{"compound": "free-standing 2H-WS2 monolayer with Si at the S site", "method": "HSE", "remark": "not checked against measurements", "formation energy when neutral (from diamond-structure Si and α-S) [eV]": 4.14}
{"compound": "selenium adatom defect on an unsupported 2H-WSe2 monolayer with 2% in-plane biaxial tensile strain", "method": "HSE", "remark": "not checked against measurements", "formation energy when neutral (from solid Se) [eV]": 1.40, "formation energy when neutral (W-rich) [eV]": 2.36, "formation energy when neutral (Se-rich) [eV]": 1.40}
{"compound": "free-standing 2H-MoS2 monolayer with an O interstitial inside the layer", "method": "rev-vdW-DF2", "remark": "the same atoms are lower as another defect; not checked against measurements", "formation energy when neutral (from O2 gas) [eV]": 0.94}
{"compound": "Cr on N's site in free-standing monolayer h-BN", "method": "rev-vdW-DF2", "remark": "depends on the cell's size; a lower bound, as the guest's own compounds aren't counted; not checked against measurements", "formation energy when neutral (B-rich, with Cr from bcc Cr) [eV]": 6.96, "formation energy when neutral (N-rich, with Cr from bcc Cr) [eV]": 9.51}